First-principles data

Q: What does r2SCAN+rVV10 give for C6H6IN (P3_2)?
A: The valence-band separation Ev1 − Ev2 is 0.01 eV.

Q: What does r2SCAN+rVV10 give for RbTlCdCl6 (P312)?
A: The valence-band separation Ev1 − Ev2 is 0.00 eV.